Simulation summary

According to PBEsol, Zn<sub>4</sub>Ga<sub>2</sub>O<sub>7</sub> (space group P6<sub>3</sub>/mmc) (+1.5% uniaxial strain along [11-20], other dimensions held) has an energy relative to the unstrained structure of 1.614 meV per atom and a stress along the uniaxial loading direction (positive for tension) of 3.405 GPa.

At the GFN1-xTB (tight binding) level, Ge<sub>13</sub>Si<sub>3</sub> (space group Cm) (-1.5% uniaxial strain along [010], other dimensions held) shows an energy relative to the unstrained structure of 2.177 meV per atom and a stress along the uniaxial loading direction (positive for tension) of -1.974 GPa.

At the r²SCAN level, Cd<sub>4</sub>HgSe<sub>5</sub> (space group P3m1) (-1.2% biaxial strain in the (0001) plane) shows an energy relative to the unstrained structure of 2.437 meV per atom and an avg. in-plane stress (+ = tension) of -1.000 GPa.

According to EAM (force field), Co<sub>2</sub>PtPd<sub>2</sub>Ni<sub>3</sub> (space group Pmm2) (+3% shear strain between [001] and [100]) has an energy relative to the unstrained structure of 3.118 meV per atom and a τ<sub>shear</sub> of 2.683 GPa.

At the PBE level, Ge5Si7 (space group P3m1) (-1% biaxial strain in the (10-10) plane) shows an energy relative to the unstrained structure of 2.533 meV per atom and an avg. in-plane stress (+ = tension) of -1.901 GPa.

According to PET-OMat-S (machine-learned potential), an ultrathin sheet of SnO<sub>2</sub> (+2% uniaxial strain in its plane, at right angles to a shortest lattice vector) has an energy relative to the unstrained structure of 4.155 meV per atom and a uniaxial stress (tension positive) of 2.185 N/m.

At the PBE level, cotunnite-type CaH<sub>2</sub> (space group Pnma) (+2.25% shear strain between [001] and [100]) shows an energy relative to the unstrained structure of 0.663 meV per atom and a τ<sub>shear</sub> of 0.796 GPa.

At the PBE+D3(BJ) level, δ-GaSe (space group P63mc) (+4.5% biaxial strain in the (0001) plane) shows an energy relative to the unstrained structure of 29.56 meV per atom and an avg. in-plane stress (+ = tension) of 4.005 GPa.

According to MACE-MPA-0 (machine-learned potential), MoMn5Ir2 (space group Amm2) (+1.6% biaxial strain in the (010) plane, other dimensions held) has an energy relative to the unstrained structure of 5.237 meV per atom and an avg. in-plane stress (+ = tension) of 3.822 GPa.

According to PET-OMAD-S (machine-learned potential), Cu<sub>2</sub>AuIn<sub>2</sub> (space group P3m1) (+1% biaxial strain in the (10-10) plane) has an energy relative to the unstrained structure of 1.567 meV per atom and an avg. in-plane stress (+ = tension) of 1.427 GPa.

At the PBE level, Ga<sub>2</sub>Al<sub>2</sub>N<sub>2</sub>AsP (space group P2) (+1.5% biaxial strain in the (001) plane, other dimensions held) shows an energy relative to the unstrained structure of 5.111 meV per atom and an avg. in-plane stress (+ = tension) of 3.288 GPa.

At the PET-MAD-S 1.6 (machine-learned potential) level, InGaNAs (space group P3m1) (+2.4% biaxial strain in the (0001) plane) shows an energy relative to the unstrained structure of 6.372 meV per atom and an avg. in-plane stress (+ = tension) of 2.280 GPa.

According to PBEsol, YAgSTe (space group Pmm2) (+2% biaxial strain in the (001) plane) has an energy relative to the unstrained structure of 5.310 meV per atom and an avg. in-plane stress (+ = tension) of 1.843 GPa.

According to PET-OMat-S (machine-learned potential), InOF (space group Fddd) (+4.5% shear strain between [100] and [010]) has an energy relative to the unstrained structure of 5.814 meV per atom and a τ<sub>shear</sub> of 3.132 GPa.

According to r²SCAN, Hf<sub>6</sub>TaNbC<sub>8</sub> (space group C2/m) (-1.5% biaxial strain in the (001) plane) (remark: doubtful) has an energy relative to the unstrained structure of 10.80 meV per atom.

According to CHGNet 0.3.0 (machine-learned potential), SrCaTi<sub>2</sub>O<sub>6</sub> (space group I-42m) (-1% uniaxial strain along [110]) has an energy relative to the unstrained structure of 0.224 meV per atom and a stress along the uniaxial loading direction (positive for tension) of -1.624 GPa.

According to PBEsol, TlInS<sub>2</sub>-II (+4.5% shear strain between [0001] and [11-20]) has an energy relative to the unstrained structure of 3.983 meV per atom and a τ<sub>shear</sub> of 1.229 GPa.

According to PET-MAD-S 1.6 (machine-learned potential), In<sub>2</sub>S<sub>2</sub>Se (space group Cc) (-4.5% biaxial strain in the (001) plane) has an energy relative to the unstrained structure of 44.21 meV per atom and an avg. in-plane stress (+ = tension) of -6.998 GPa.

At the PBE+D3(BJ) level, TaW<sub>2</sub>SnSe<sub>3</sub>S<sub>5</sub> (space group P3m1) (+1.6% biaxial strain in the (0001) plane) shows an energy relative to the unstrained structure of 5.301 meV per atom and an avg. in-plane stress (+ = tension) of 2.495 GPa.

According to PBEsol, Cs2TiF6 (space group P-3m1) (+0.75% biaxial strain in the (0001) plane) has an energy relative to the unstrained structure of 0.311 meV per atom and an avg. in-plane stress (+ = tension) of 0.377 GPa.

According to SevenNet-l3i5 (machine-learned potential), Hf<sub>2</sub>V<sub>3</sub>N<sub>5</sub> (space group R-3m) (+1.6% biaxial strain in the (0001) plane) has an energy relative to the unstrained structure of 4.996 meV per atom and an avg. in-plane stress (+ = tension) of 5.145 GPa.

At the r²SCAN level, Sc<sub>4</sub>AlN<sub>5</sub> (space group Immm) (+4.5% biaxial strain in the (001) plane) shows an energy relative to the unstrained structure of 64.33 meV per atom and an avg. in-plane stress (+ = tension) of 19.76 GPa.

According to MACE-MPA-0 (machine-learned potential), double perovskite Sr<sub>2</sub>ZnWO<sub>6</sub> (space group P2<sub>1</sub>/c) (-1% biaxial strain in the (001) plane) has an energy relative to the unstrained structure of 1.309 meV per atom and an avg. in-plane stress (+ = tension) of -1.630 GPa.

According to MEAM (force field), 24R-SiC (space group R3m) (-1.2% biaxial strain in the (0001) plane) has an energy relative to the unstrained structure of 5.137 meV per atom and an avg. in-plane stress (+ = tension) of -6.683 GPa.